DFT results

* Ba2Pd6SiP in R-3m, neutral P self-interstitial, 30-atom cell: r2SCAN-L electronic DOS in a window of about ±0.4 eV centered on the Fermi energy 0.349 states/eV per atom
* Ti4TaAl5 in P2/m: HSE06 electronic DOS in a window of about ±0.4 eV centered on the Fermi energy 0.527 states/eV per atom